PBE+D3(BJ) gives ordered W₀.₅Mo₀.₅S₀.₅Se₁.₅ (Cm, #8) a harmonic average of the effective mass of holes over crystal directions of 0.857 m₀. rVV10 predicts that a two-dimensional structure of ordered InSe₀.₅S₀.₅ (P6₃mc, #186) (3L) has a harmonic average of the effective mass of holes over crystal directions of 1.972 m₀. vdW-DF-cx predicts that ordered TiBr₁.₅Cl₂.₅ (P1, #1) (remark: doubtful) has a harmonic average of the effective mass of holes over crystal directions of 3.545 m₀. PBE+D3(BJ) predicts that a two-dimensional structure of Bi₂Te₃ (R3̄m, #166) (3L) has a harmonic average of the effective mass of holes over crystal directions of 0.309 m₀. PBEsol gives ordered Mg₀.₅Zn₀.₅Sn₀.₅Ge₀.₅O₃ (R3, #146) (remark: doubtful) a harmonic average of the effective mass of holes over crystal directions of 2.390 m₀. PBE gives ordered Cd₀.₂₅Zn₀.₇₅O (Amm2, #38) a harmonic average of the effective mass of holes over crystal directions of 0.256 m₀. r2SCAN+D3(BJ) predicts that a two-dimensional structure of BiSbSeTe₂ (P2/m, #10) (2L) has a harmonic average of the effective mass of holes over crystal directions of 0.488 m₀. revPBE predicts that NaAgLi2H8N4 (C2) has a harmonic average of the effective mass of holes over crystal directions of 1.884 m₀.